Calculated properties

## amorphous InGaZnO4 of low density (5.53 g/cm³), H atom (of a hydroxyl; nearest O at 0.974 and 1.94 Å; its O has In at 2.10 Å (which has 6 O), In at 2.23 Å (4 O)) at interstitial H (charge -1; as a hydroxyl; nearest metals In at 2.6 Å, In at 2.7 Å, In at 2.9 Å, Ga at 3.1 Å and In at 3.3 Å)
r2SCAN meta-GGA results
remark: such values missed their lab check, which had only other elements; a learned potential made the glass; metals trap two of the electrons, and in HSE06 such forms are almost never as stable as charge +1
²H NMR quadrupolar coupling parameter C_Q: 0.268 MHz
ηQ: 0.04